First-principles data

H_i close to the Ge(001)–HfO2 boundary (0.5 Å into the Ge from interface 2, the lower (001) face of Ge against HfO2, bonded to 1 O at charge +1, bonded to 1 O at charge -1) was studied in r²SCAN (remark: one site in one model; shallow levels aren't counted; its depth differs with its charge), where its most stable charge state over the full Ge bandgap equals 1 e.